Within r2SCAN on r2SCAN+rVV10 geometries, a surface Ru atom (bonded to 9 Ru, and to I of the adsorbate; 1.2 Å below the adsorbate-free surface's top heavy atom; one of 2 alike) beside intact adsorbed TiI4 on Ru(0001)-(2×2) with 0.25 ML of O in hcp sites (coverage 0.99 × 10¹⁴ cm⁻²) (remark: partly dissociated, with a bond stretched by over 18%; at best metastable, as a reacted form is lower; a bond of the surface opens) is found to have a Q_Bader of Ru (ground state) of 0.02 e, a final-state Bader charge of Ru, including the core-hole charge of -0.27 e and an initial-state ΔBE(Ru 3d5/2) range across like atoms (max − min) of 0.06 eV.